Fe2 Pd3 Rh1 (space group Cmmm, orthorhombic) was studied in r2SCAN, where its shortest Fe–Rh bond length equals 2.60 angstrom, its shortest Fe–Pd bond length equals 2.68 angstrom and its first-neighbor distance r(Pd–Pd) equals 2.70 angstrom.

Within r2SCAN+rVV10, Ag1 In4 Se8 Sn1 (space group R3m, rhombohedral) is found to have a shortest Ag–Se bond length of 2.60 angstrom, a shortest In–Se bond length of 2.63 angstrom and a shortest Sn–Se bond length of 2.73 angstrom.

Within r2SCAN, V2Al3 (space group C2/m) is found to have a first-neighbor distance r(V–V) of 2.52 angstrom and a shortest V–Al bond length of 2.57 angstrom.

Within r2SCAN, Mg4Cu3Ag (space group P4/mmm) is found to have a shortest Mg–Cu bond length of 2.71 angstrom and a shortest Mg–Ag bond length of 2.78 angstrom.

Within r2SCAN, Li2 Mg1 O8 W2 (space group P-1, triclinic) is found to have a shortest W–O bond length of 1.76 angstrom, a shortest Li–O bond length of 1.98 angstrom and a shortest Mg–O bond length of 2.05 angstrom.

H8 Lu1 N4 Rb1 (space group C2/c, monoclinic) was studied in r2SCAN, where its shortest N–H bond length equals 1.02 angstrom, its shortest Lu–N bond length equals 2.30 angstrom and its shortest Rb–N bond length equals 3.03 angstrom.

Within r2SCAN+rVV10, B2 EuTe is found to have a shortest Eu–Te bond length of 3.44 angstrom.

C18H2BrClF10 (space group P-1, triclinic) was studied in r2SCAN+rVV10, where its shortest C–H bond length equals 1.08 angstrom, its shortest C–F bond length equals 1.33 angstrom, its first-neighbor distance r(C–C) equals 1.38 angstrom, its shortest C–Cl bond length equals 1.72 angstrom and its shortest C–Br bond length equals 1.89 angstrom.

L21 Fe2ZrSi was studied in r2SCAN, where its shortest Fe–Si bond length equals 2.55 angstrom and its shortest Fe–Zr bond length equals 2.55 angstrom.

Within r2SCAN, Ga1 Ru5 Ta4 (space group P4/mmm, tetragonal) is found to have a shortest Ru–Ga bond length of 2.65 angstrom and a shortest Ta–Ru bond length of 2.67 angstrom.

Within r2SCAN+U+rVV10, Cl8 Co2 Na1 Tl1 (space group P-1, triclinic) is found to have a shortest Co–Cl bond length of 2.17 angstrom, a shortest Na–Cl bond length of 2.77 angstrom and a shortest Tl–Cl bond length of 3.39 angstrom.

Au1 Ge2 In3 Sr3 (space group P-62m, hexagonal) was studied in r2SCAN, where its shortest In–Ge bond length equals 2.94 angstrom, its shortest Au–In bond length equals 2.98 angstrom and its shortest Sr–Au bond length equals 3.18 angstrom.

Within r2SCAN, Ba1 F6 Si1 (space group Fm-3m, cubic) is found to have a shortest Si–F bond length of 1.69 angstrom and a shortest Ba–F bond length of 2.59 angstrom.

Within r2SCAN+U+rVV10, Br6 K1 Ni1 Tl2 (space group P21/c, monoclinic) is found to have a shortest Ni–Br bond length of 2.53 angstrom, a shortest Tl–Br bond length of 3.05 angstrom and a shortest K–Br bond length of 3.14 angstrom.

Within r2SCAN, Au5Zn6Ga (space group Cmmm) is found to have a shortest Au–Zn bond length of 2.68 angstrom and a shortest Zn–Ga bond length of 2.76 angstrom.

PbHg2S2I2 (space group P4/mbm) was studied in r2SCAN+rVV10, where its shortest Hg–S bond length equals 2.39 angstrom, its shortest Pb–S bond length equals 3.00 angstrom, its shortest Hg–I bond length equals 3.31 angstrom and its shortest Pb–I bond length equals 3.36 angstrom.

Within r2SCAN, La3 Pd4 Si4 (space group Immm, orthorhombic) is found to have a first-neighbor distance r(Si–Si) of 2.41 angstrom, a shortest Pd–Si bond length of 2.46 angstrom, a shortest La–Pd bond length of 3.23 angstrom and a shortest La–Si bond length of 3.23 angstrom.

Within r2SCAN+rVV10, Na4 P2 Se6 (space group C2/m, monoclinic) is found to have a shortest P–Se bond length of 2.18 angstrom and a shortest Na–Se bond length of 2.95 angstrom.

Within r2SCAN, Fe1 Ga2 Mn1 (space group P4/mmm, tetragonal) is found to have a shortest Fe–Ga bond length of 2.66 angstrom and a shortest Mn–Ga bond length of 2.66 angstrom.

Within r2SCAN+rVV10, Pd2 Te6 V1 (space group C2/m, monoclinic) is found to have a shortest Pd–Te bond length of 2.67 angstrom and a shortest V–Te bond length of 2.74 angstrom.

Within r2SCAN, K4Cu3CdF12 (space group Im-3m) is found to have a shortest Cu–F bond length of 1.93 angstrom, a shortest Cd–F bond length of 2.18 angstrom and a shortest K–F bond length of 2.90 angstrom.

CaPbI4 (space group C2/m) was studied in r2SCAN+rVV10, where its shortest Ca–I bond length equals 3.13 angstrom and its shortest Pb–I bond length equals 3.23 angstrom.

Within r2SCAN+U, Ba2 O6 Sc1 U1 (space group Fm-3m, cubic) is found to have a shortest Sc–O bond length of 2.11 angstrom, a shortest U–O bond length of 2.15 angstrom and a shortest Ba–O bond length of 3.01 angstrom.

Sr2 Te6 Tl3 U1 (space group C2/m, monoclinic) was studied in r2SCAN+rVV10, where its shortest U–Te bond length equals 3.01 angstrom, its shortest Sr–Te bond length equals 3.29 angstrom and its shortest Tl–Te bond length equals 3.37 angstrom.

BiSnTaO6 (space group P-31c) was studied in r2SCAN, where its shortest Ta–O bond length equals 1.99 angstrom, its shortest Sn–O bond length equals 2.06 angstrom and its shortest Bi–O bond length equals 2.40 angstrom.

Within r2SCAN, Eu1 H8 Mg2 Os1 (space group P-3m1, trigonal) is found to have a shortest Os–H bond length of 1.69 angstrom, a shortest Mg–H bond length of 1.92 angstrom and a shortest Eu–H bond length of 2.62 angstrom.

Within r2SCAN, Al6 Hf1 Mn6 (space group Imm2, orthorhombic) is found to have a first-neighbor distance r(Mn–Mn) of 2.48 angstrom, a shortest Mn–Al bond length of 2.57 angstrom and a shortest Hf–Al bond length of 2.93 angstrom.

Sc3 Ti4 (space group P63/m, hexagonal) was studied in r2SCAN, where its first-neighbor distance r(Ti–Ti) equals 2.93 angstrom and its shortest Sc–Ti bond length equals 2.95 angstrom.

Within r2SCAN+U, Cr1 Mo1 O6 Sn1 (space group P42nm, tetragonal) is found to have a shortest Mo–O bond length of 1.94 angstrom, a shortest Cr–O bond length of 1.98 angstrom and a shortest Sn–O bond length of 2.04 angstrom.

Co1 La1 Sn3 (space group Cmmm, orthorhombic) was studied in r2SCAN, where its shortest Co–Sn bond length equals 2.49 angstrom and its shortest La–Sn bond length equals 3.37 angstrom.

Cu1 Li1 O8 Pu2 (space group Cmmm, orthorhombic) was studied in r2SCAN+U, where its shortest Pu–O bond length equals 1.84 angstrom, its shortest Cu–O bond length equals 1.87 angstrom and its shortest Li–O bond length equals 1.94 angstrom.

Li6CuB4O10 (space group P-1) was studied in r2SCAN+U, where its shortest B–O bond length equals 1.34 angstrom, its shortest Li–O bond length equals 1.87 angstrom and its shortest Cu–O bond length equals 1.90 angstrom.